Simulation summary

r2SCAN+U shifted to the HSE06 gap predicts that VCr₃Li₄O₈ (P2/m, #10) has a refractive index at long wavelengths of 2.03, an electronic permittivity of 4.11, a refractive index at 589 nm of 2.07, a birefringence at long wavelengths of 0.164, a birefringence at 589 nm of 0.184 and a Abbe number of 32.
r2SCAN+U shifted to the HSE06 gap gives MnLi₂F₄ (P4₃22, #95) a refractive index at long wavelengths of 1.43, an electronic permittivity of 2.04, a refractive index at 589 nm of 1.44, a birefringence at long wavelengths of 0.001, a birefringence at 589 nm of 0.001 and a Abbe number of 87.